crystal & symmetry & functional & onset of direct absorption at 1 per μm [eV] & calculated onset above band gap [eV] & onset of direct absorption at 10 per μm [eV] & direct absorption at 589 nm [per μm] & efficiency of an ideal solar cell 0.5 μm thick by direct absorption [%] \\
\hline
KIF6 & R-3 & r²SCAN shifted to the HSE06 gap & 5.19 & 0.09 & 5.19 & 0.00 & 0.0 \\
NaSb5O8 & P-1 & r²SCAN shifted to the HSE06 gap & 3.73 & 0.09 & 4.12 & 0.00 & 0.4 \\
ZnVO3 & P-1 & r²SCAN+U shifted to the HSE06 gap & 2.86 & 0.12 & 3.19 & 0.00 & 5.9 \\
Np2H2IBr3 & P3m1 & r²SCAN+rVV10 shifted to the HSE06 gap & 3.26 & 0.05 & 3.33 & 0.00 & 2.4 \\
CaTiF5 & C2/c & r²SCAN+U shifted to the HSE06 gap & 5.67 & 2.34 & 8.11 & 0.00 & 0.1 \\
TaF5 (tantalum pentafluoride) & Pnma & r²SCAN+rVV10 shifted to the HSE06 gap & 8.24 & 0.19 & 8.71 & 0.00 & 0.0 \\
AgCdScBr6 & P-31c & r²SCAN+rVV10 shifted to the HSE06 gap & 3.68 & 0.12 & 3.92 & 0.00 & 0.6 \\
In(SeO3)Cl & Pbca & r²SCAN+rVV10 shifted to the HSE06 gap & 5.24 & 0.23 & 5.52 & 0.00 & 0.0 \\
Cs3YF6 & P21/c & r²SCAN shifted to the HSE06 gap & 8.50 & 0.20 & 9.53 & 0.00 & 0.0 \\
BiMgF5 & P21/c & r²SCAN shifted to the HSE06 gap with spin–orbit coupling & 6.08 & 0.19 & 6.23 & 0.00 & 0.0 \\
Y(CN2)F & P21/m & r²SCAN shifted to the HSE06 gap & 4.81 & 0.25 & 5.45 & 0.00 & 0.0 \\
C6H10Cl2N2O & P-1 & r²SCAN+rVV10 shifted to the HSE06 gap & 4.62 & 0.03 & 4.68 & 0.00 & 0.0 \\
NpO2(SeO3) & P21/m & r²SCAN+rVV10 shifted to the HSE06 gap & 3.78 & 0.37 & 4.84 & 0.00 & 0.5 \\
Na2AgBiBr6 & R3 & r²SCAN+rVV10 shifted to the HSE06 gap & 3.77 & 0.50 & 3.79 & 0.00 & 0.3 \\
Fr2RbPdF6 & I4/mmm & r²SCAN shifted to the HSE06 gap & 3.44 & 0.51 & 3.48 & 0.00 & 0.6 \\
LiCdNbO4 & Cmcm & r²SCAN shifted to the HSE06 gap & 5.47 & 0.43 & 6.29 & 0.00 & 0.0 \\
Ba2Ni3F10 & C2/m & r²SCAN+U shifted to the HSE06 gap & 6.28 & 0.15 & 6.81 & 0.00 & 0.0 \\
K3Ca(CO3)(PO4) & P21/m & r²SCAN shifted to the HSE06 gap & 7.46 & 1.28 & 8.35 & 0.00 & 0.0 \\
CaSc2ZrO6 & R3 & r²SCAN shifted to the HSE06 gap & 6.19 & 0.06 & 6.24 & 0.00 & 0.0 \\
Cs3SiF7 & P4/mbm & r²SCAN shifted to the HSE06 gap & 8.12 & 0.22 & 9.42 & 0.00 & 0.0 \\
AlVO4 (aluminum vanadate) & P63mc & r²SCAN shifted to the HSE06 gap & 4.96 & 0.00 & 5.09 & 0.00 & 0.0 \\
Sr3Al2NpO9 & P-3m1 & r²SCAN shifted to the HSE06 gap & 3.37 & 0.17 & 3.47 & 0.00 & 1.9 \\
Ba3SrCa2W2O12 & P1 & r²SCAN shifted to the HSE06 gap & 4.77 & 0.34 & 4.94 & 0.00 & 0.0 \\
Fr5ReO6 & C2/m & r²SCAN shifted to the HSE06 gap & 3.56 & 0.47 & 3.83 & 0.00 & 1.1 \\